First-principles data

Formula, Space group, System, Functional, Remark, Result, experimental value
orthorhombic AgAlO2, -, "Ag-site Ga (Ga_Ag), x_Ga = 12.5%", DFT-PBEsol, -, calculated largest gap near EF 1.017 eV; calculated energy gap between occupied and unoccupied states 1.017 eV, "undoped AgAlO2 (orthorhombic β, Pna21): band gap 2.95 eV"
RbNaCdO2, -, "(001) film, about 7 Å thick (on the ordered crystal's own axes)", DFT-HSE06, -, VBM depth below vacuum 4.4 eV, -
intermetallic TiCu3Zn4, P4/mmm, "Cu-site Ag (Ag_Cu) (site 2 of 3), substitution level 1/12", HISS, "doubtful: the cells may be in different spin or electronic states, so their differences needn't come from the stated change", electronic density of states near the Fermi level (within about 0.4 eV) 0.363 states/eV per atom, -
InGaAl3P5 (indium gallium aluminum phosphide), R3m, -, DFT-PBEsol, -, lowest optical-branch frequency at the BZ center (negative for an imaginary mode) 48.15 cm-1, -
Ce3SnS8 (cerium tin sulfide), Pm-3m, -, DFT-PBEsol, -, calculated band gap 0.0 eV, -
Na5LiO6 (sodium lithium oxide), R32, -, DFT-PBEsol, -, formation energy from the elements -1.0 eV per atom, -
intermetallic HfPd6Al, P4/mmm, "Pd-site Ni (Ni_Pd) (next to 4 Hf and 8 Pd), substitution level 1/24", DFT-r2SCAN, -, unit-cell parameter a 3.932 Å; length of lattice vector c 7.780 Å; average bond length at the dopant site (12 nearest neighbors) 2.759 Å; ΔV/V (per-atom volumes) -0.810 %, -
HgZnC4N4S4, P1, "neutral C antisite on the N site (C_N), 28-atom supercell, elemental reference states", DFT-PBEsol, doubtful: it relaxed to a cell whose proportions differ from the given one's by over 8%, E_f 3.5 eV, -
NbWSi2C4, P3m1, -, AM05, -, electronic density of states near the Fermi level (within about 0.4 eV) 0.371 states/eV per atom, -
intermetallic Ni4Au2Cu3, C2/m, -, DFT-HSE06, -, magnetic moment per atom 0.4 μ_B/atom, -
Zr5TiBSb2, Amm2, -, PET-OMat-S (machine-learned potential), -, "shear modulus (VRH average) 65.58 GPa; isotropic Young's modulus in the Voigt–Reuss–Hill (VRH) scheme 165.4 GPa; maximum zone-centre phonon frequency ω_max of the modelled cell 464.4 cm-1; energy of mixing ΔE_mix (reference states: Ti6BSb2 and Zr6BSb2, both in space group P-62m) -9.085 meV atom⁻¹; Poisson's ratio (Hill) 0.261; vL (polycrystal) 5.396 km s⁻¹", -
Nb6WRh, Pm-3, "neutral W vacancy, 32-atom cell", MS-PBEl, -, electronic density of states near the Fermi level (within about 0.4 eV) 1.026 states/eV per atom, -